DFT results

- Ni3Sn3Sb (space group Cm): DFT (PBE) calculated energy band gap 0.0 eV